Calculated properties

compound & symmetry & case & measured & method & remark & calculated min. direct gap [eV] \\
\hline
WSSe & - & sheet & - & HSE06 & - & 2.229 \\
hexagonal Ge2Sb2Te5 & P-3m1 & +2% uniaxial strain along [1-100] & unstrained Ge2Sb2Te5 (hexagonal, P-3m1): optical gap 0.5 eV & rev-vdW-DF2 & doubtful: the gap is so narrow that the bands may be crossed or inverted & 0.136 \\
InGaP2 & P3m1 & - & Ga0.5In0.5P (alloy, F-43m): band gap 1.9 eV (298 K, direct, random alloy (disordered Ga/In)) & HSE06 & - & 1.418 \\
GeSb2Se2Te2 & - & isolated sheet, biaxial strain ε∥ = +3.6% & - & PBE & doubtful: the gap is so narrow that the bands may be crossed or inverted & 0.256 \\